revPBE gives the GeSc2SeTe3(010) surface (space group #44) (film thickness 8.8 Å) a CBM depth below vacuum of 3.95 eV.
PBEsol predicts that Nb substituting for Ti (5-fold site) in Pb3ZrTi2O9 (space group Pm) (1 in 4) has a substitution energy of 1.52 eV.
RPBE gives WTa4C5 (space group #71) (remark: doubtful: it includes the strain energy of another functional's geometry) a heat of formation of -0.45 eV atom⁻¹.
LDA gives the antifluorite disodium oxide(111) surface (film thickness 16.0 Å) a CBM depth below vacuum of 1.70 eV.
PBE gives a neutral Mo vacancy in TaW2Mo2N5 (space group P-6m2) (40-atom cell) a mean outward displacement of first-shell atoms from the defect site of 0.029 Å and a largest host-atom relaxation distance of 0.132 Å.
PET-MAD-S 1.6 (machine-learned potential) gives Ta5ZrC6 (space group #12) (remark: without LO-TO splitting) a highest Γ-point phonon frequency of 625 cm^-1.
PBE gives Vac_Zn^× in spinel zinc gallate (28 atoms/cell) a mean outward displacement of first-shell atoms from the defect site of 0.118 Å and a largest host-atom relaxation distance of 0.125 Å.
PBE gives the Pt5PdGe3(010) surface (space group #38) (film thickness 5.8 Å) (remark: doubtful: it includes the strain energy of another functional's geometry) an E_surf of 1.32 J/m².
PBE gives the CaSrSi(001) surface (space group #62) (film thickness 13.5 Å) a theoretical bandgap of 0.58 eV.
PBE0@PBE predicts that the rock-salt potassium fluoride(001) surface (film thickness 13.5 Å) has a CBM depth below vacuum of 0.40 eV.
PBE+D3(BJ) predicts that H_i^× in Ti2SSe3 (space group #156) (24 atoms/cell) has a largest host-atom relaxation distance of 0.070 Å.
PBE gives 4Hb-tantalum diselenide (space group #194) an average DOS within approximately ±0.4 eV of the Fermi level of 0.532 states/eV per atom.